Computed values

PET-OMat-S (machine-learned potential) gives tetragonal V5Te4 [I4/m, No. 87] (+0.75% shear strain between [001] and [110]) a ΔE vs. the undeformed cell of 0.144 meV atom⁻¹ and a stress in shear of 0.307 GPa.
SevenNet-l3i5 (machine-learned potential) gives monoclinic Ta6Te [C2/c, No. 15] a volume per atom of 20 Å^3/atom.